First-principles data

compound	space group	case	functional	remark	result
CdHg₂S₂Se	C2	-	AK13	-	directionally averaged hole effective mass (harmonic mean) 1.145 m_e
Ge₂TiCl₇F	Cm	-	rev-vdW-DF2	doubtful	directionally averaged hole effective mass (harmonic mean) 1.391 m_e
ordered Ge₀.₅Si₀.₅O₂	P4̄2₁m	(001) biaxial strain, ε = +0.8%	r2SCAN	-	directionally averaged hole effective mass (harmonic mean) 1.315 m_e; strain energy 1.333 meV/atom; avg. in-plane stress (+ = tension) 3.621 GPa
CsSrCO₃F	P6̄m2	-	HSE06	doubtful	directionally averaged hole effective mass (harmonic mean) 2.172 m_e
ordered Cd₀.₈₇₅Zn₀.₁₂₅Se₀.₁₂₅Te₀.₈₇₅	R3m	-	PBEsol	-	directionally averaged hole effective mass (harmonic mean) 0.149 m_e
ordered Sr₅N₂Se₀.₅S₁.₅	P1	(010) biaxial strain, ε = -1%	r²SCAN+D3(BJ)	-	directionally averaged hole effective mass (harmonic mean) 1.883 m_e; strain energy 1.709 meV/atom; avg. in-plane stress (+ = tension) -1.107 GPa
Rb2Ag2SnSe4	C222	-	LDA	-	directionally averaged hole effective mass (harmonic mean) 0.405 m_e
C₁₂H₁₆CdN₂S₈	C2/m	(010) biaxial strain, ε = +1.6%	HSE06+D3(BJ)	doubtful	directionally averaged hole effective mass (harmonic mean) 2.962 m_e
C₄H₅N₃O₅	P1̄	(001) biaxial strain, ε = -1.2%	SOGGA	doubtful	directionally averaged hole effective mass (harmonic mean) 3.705 m_e
Rb2Li2ZrSe4	C222	-	PBEsol	-	directionally averaged hole effective mass (harmonic mean) 0.908 m_e; Voigt–Reuss–Hill shear modulus 9.71 GPa; modulus of elasticity (Hill average) 24.46 GPa; isotropic Poisson ratio (VRH) 0.259; polycrystalline P-wave velocity 2.823 km/s
HgSiCl₆	R3̄	-	GLLB-SC	-	directionally averaged hole effective mass (harmonic mean) 1.504 m_e
ordered Cd₀.₆Mg₀.₄Se₀.₈Te₀.₂	R3m	-	r2SCAN	-	directionally averaged hole effective mass (harmonic mean) 0.359 m_e; Voigt–Reuss–Hill shear modulus 15.62 GPa; modulus of elasticity (Hill average) 42.23 GPa; single-crystal elastic constant C11 73.39 GPa; single-crystal elastic constant C12 36.82 GPa
C₄H₁₀N₄O₂	P2₁/c	-	rVV10	doubtful	directionally averaged hole effective mass (harmonic mean) 4.647 m_e
CBrAs	R3m	(0001) biaxial strain, ε = -1%	GLLB-SC	-	directionally averaged hole effective mass (harmonic mean) 1.428 m_e
HfGeO4	I-4m2	-	OFR2	-	directionally averaged hole effective mass (harmonic mean) 3.464 m_e
ordered Ba₀.₂₅Sr₀.₇₅ZrO₃	P4̄2m	-	PBEsol	doubtful	directionally averaged hole effective mass (harmonic mean) 3.421 m_e
K₂PuCl₆	C2/m	-	HSE06	doubtful	directionally averaged hole effective mass (harmonic mean) 3.310 m_e
Sn₃Pb₅O₈	I4mm	-	r2SCAN	-	directionally averaged hole effective mass (harmonic mean) 1.700 m_e; median of the optical transition energies 5.046 eV
BaRhO6Cl	P312	-	TASK	doubtful	directionally averaged hole effective mass (harmonic mean) 3.138 m_e
CO₂-III	Cmce	-	mTASK	-	directionally averaged hole effective mass (harmonic mean) 3.698 m_e
Ga2Hf2O7	C2/m	-	PBEsol	-	directionally averaged hole effective mass (harmonic mean) 1.725 m_e
Ca₂Nb₂O₇	C2/m	-	MS0	doubtful	directionally averaged hole effective mass (harmonic mean) 1.972 m_e
K₂SCl₄I₂	I4/mmm	-	LDA	-	directionally averaged hole effective mass (harmonic mean) 0.784 m_e
CuGa2PS2	I-4m2	-	LDA	-	directionally averaged hole effective mass (harmonic mean) 0.235 m_e; Voigt–Reuss–Hill shear modulus 44.39 GPa; modulus of elasticity (Hill average) 114.8 GPa; single-crystal elastic constant C11 164.6 GPa; single-crystal elastic constant C12 40.64 GPa